First-principles data

Compound & Space group & Case & Theory & Remark & Result & measured \\
\hline
gaseous Ga(allyl) & - & name: (allyl)gallium & binary-encounter-Bethe (BEB) theory on G0W0 levels//ωB97X-D3(BJ) & not checked against measurements & total electron ionization cross section at 50 eV 11.7 Å²; total electron ionization cross section at 70 eV 12.0 Å²; total electron ionization cross section at 100 eV 11.5 Å²; total electron ionization cross section at 200 eV 9.12 Å²; total electron ionization cross section at 500 eV 5.50 Å²; total electron ionization cross section at 1000 eV 3.42 Å² & - \\
4H-silicon carbide & - & defect pair of a Si-on-C antisite defect and vanadium substituting for Si, 4H polytype, charge 0, spin 1/2, on the quasi-cubic site of C and the quasi-cubic site of Si, about C1 symmetry, nucleus: V with 4 C at 1.90 to 2.40 Å and 2 Si at 2.28 to 2.61 Å, part of the defect and with the most spin & DD-PBE0 on HSE06 geometries & - & site spin magnetisation (Voronoi-cell integration) 0.903 electrons & - \\
InGaAs$_2$ & - & PKA on the As sublattice, CuAu-ordered ZB, first shell 2 Ga and 2 In, 144 atoms per supercell, 0 K, recoil direction [1 -0.03 0.14], 47° off the closest bond, b = 1.8 Å from the Ga atom 4.5 Å downstream, single run, E$_R$ = 11.9 eV & r2SCAN molecular dynamics & - & kinetic energy of the primary knock-on atom at 61.21 fs 3.32 eV; kinetic energy of the primary knock-on atom at 93.88 fs 0.98 eV; kinetic energy of the primary knock-on atom at 138.45 fs 0.59 eV; kinetic energy of the primary knock-on atom at 205.95 fs 0.23 eV; kinetic energy of the primary knock-on atom at 303.45 fs 0.20 eV; kinetic energy of the primary knock-on atom at 453.45 fs 0.17 eV & - \\
Co (cobalt) & Fm$\bar{3}$m & (401) surface, stepped surface with (100) terraces, unreconstructed & DFT (PBEsol) & not checked against measurements & surface energy per unit area 3.12 J/m2 & Co (Fm-3m): mean surface energy 2.282 J/m² (high temperature, near melting point) \\
amorphous CaMgSi2O6 & - & one N2 molecule, at one cell's bottleneck, in a ring of 1 Ca, 1 Mg, 3 Si and 5 O atoms, centred 1.49 Å from the nearest atom of the undisturbed glass, closest contact N to O 2.34 Å & transition-state theory on r2SCAN+rVV10 & not checked against measurements; a learned potential made the glass; bonds of the glass change; a lower path may be missing; uncertain by an order of magnitude or more; a real film may be far more permeable & log10 permeability coefficient (mol m⁻¹ s⁻¹ Pa⁻¹) for that cell at 25 °C, dilute gas -71.7; log10 permeability coefficient (mol m⁻¹ s⁻¹ Pa⁻¹) for that cell at 200 °C, dilute gas -51.0; log10 permeability coefficient (mol m⁻¹ s⁻¹ Pa⁻¹) for that cell at 400 °C, dilute gas -40.5; log10 permeability coefficient (mol m⁻¹ s⁻¹ Pa⁻¹) for that cell at 900 °C, dilute gas -29.8 & - \\
cyclo[C(CH$_2$CO)CHCHCHCH]_ads → cyclo[C(CH$_2$C)CHCHCHCH]_ads + O_ads at the iridium (100) surface & - & - & r2SCAN+rVV10//rev-vdW-DF2 & the same calculation in rev-vdW-DF2 missed its lab check & activation energy from the adsorbed reactant 0.88 eV & - \\
monoclinic HfO2 & P21/c & Si on Hf's site next to W on Hf's site, net spin 1 μB at charge +1 and 2 μB at charge 0, in a metastable form at charge 0 & DD-r2SCAN & from an extrapolated curve; such barriers missed their lab check, and real ones can be far lower & classical electron-capture energy barrier from the crossing of the configuration-coordinate curves, initial charge +1 0.38 eV & - \\
alpha-quartz silicon dioxide & P3$_2$21 & F$_\text{O}$-Zr$_\text{Si}$, charge 0, spin 1/2, about C1 symmetry, nucleus: Zr with 3 O at 1.92 to 1.95 Å and 1 F at 2.24 Å, part of the defect and with the most spin & PBEsol on HSE06 geometries & not checked against measurements; this charge is never the stable one; the sign means little, as η is near 1 & ⁹¹Zr quadrupole coupling constant C$_Q$ -38.7 MHz & - \\
beta-gallia & C2/m & C$_\text{O}$-V$_\text{O}$, on O bonded to 3 Ga at 1.91 Å on average and O bonded to 4 Ga at 2.01 Å on average, magnetization 1 μB per cell at charge -1 and 0 μB per cell at charge -2, not the lowest-energy form at charge -2 & DD-r2SCAN + one-dimensional multiphonon theory with HSE06 coupling & one charge is never the lowest (negative U); such values missed their lab check badly, and real capture can be far faster & σ$_n$(T = 300 K) for direct multiphonon capture of an electron at a defect of charge -1 2.5e-15 cm² & - \\
the gas-phase protolysis MnCp2 + CH3CH2OH → Mn(CH3CH2O)Cp + CpH & - & - & ωB97X-D3(BJ) & a ground state's spin is unsure & activation entropy at 298 K and 1 bar (from separated reactants, sextet path) -167.9 J/(mol K); zero-point contribution to the activation enthalpy (from separated reactants, sextet path) -9.0 kJ/mol & - \\
TiSi (titanium monosilicide) & Pnma & Ru$_\text{Si}$ & RPBE on r2SCAN geometries & not checked against measurements & heat of solution of ruthenium (references: bulk Ru and bulk Si) 1.45 eV & - \\
Fe_Ti–V_O pair at a (110)-oriented 180° domain wall of tetragonal PbTiO$_3$ & - & a, b clamped (SrTiO$_3$), charge +1, sites (0.5, 0.5, 0.5) and (0.5, 0.5, 0) of the non-polar high-symmetry parent cell, one defect per 91 Å² of wall area & HSE06 on r2SCAN+rVV10 geometries & not checked against measurements; the wall slides freely from some places; uncorrected for its images' field, which can attract the wall & binding energy of the defect to the domain wall, positive for attraction 0.201 eV & - \\
the gas-phase protolysis SiHCl2I + HI → SiHClI2 + HCl & - & - & transition-state theory with Eckart tunneling on ωB97M-V//ωB97X-D3(BJ) & this method missed its lab check on rates & log₁₀ reaction probability per collision (100 °C, high-pressure limit) -27.5; log₁₀ reaction probability per collision (200 °C, high-pressure limit) -22.5; log₁₀ reaction probability per collision (300 °C, high-pressure limit) -19.2; log₁₀ reaction probability per collision (400 °C, high-pressure limit) -16.9 & - \\
H$_2$SO$_4$ attack on a Ti(OH)$_3$-OTi(OH)$_3$ cluster representing TiO$_2$ with Ti–O bond rupture in aqueous medium & - & extra explicit H2O: 3, etchant: 1 mol/L, preassociated, pathway: metal binds incoming ligand first & ωB97M-V/SMD//B3LYP-D4 & this method missed its lab check; no saddle was found, so a constrained structure stands in for it; includes the metal's uptake of water; the metal may hold too few waters; forms with a further bridge, which can be much lower, were left out & electronic energy of the Ti–O bond-forming first transition state with respect to the separated reactants -124.3 kJ/mol & - \\
amorphous Ga-Zn oxide (Ga:Zn = 1:1) & - & O atom (bonded to 2 Ga and 1 Zn; 3.29 Å from the defect) at an O vacancy with one H 2.4 Å away (charge -1; as H on metal; the missing O was bonded to 1 Ga and 2 Zn; the metals nearest to the vacant site are Ga at 1.4 Å, Zn at 1.6 Å, Zn at 1.7 Å, Ga at 3.3 Å and Ga at 3.4 Å) & LAK on r2SCAN geometries & such values missed their lab check; a learned potential made the glass; metals trap two of the electrons & ¹⁷O NMR quadrupolar coupling parameter C_Q 3.59 MHz & - \\
Ge$_4$Se$_3$S & P$\bar{1}$ & H$_\text{Se}$, alloy with ordered site occupancy, 2i crystallographic site with 3 adjacent germanium atoms, 2.57 Å away on average & DD-RSH-CAM & - & H–Ge nearest-neighbour bond length for charge +1 1.80 Å; displacement of H from the lattice site in charge state +1 0.97 Å; H–Ge nearest-neighbour bond length for charge -1 1.61 Å; displacement of H from the lattice site in charge state -1 1.37 Å & - \\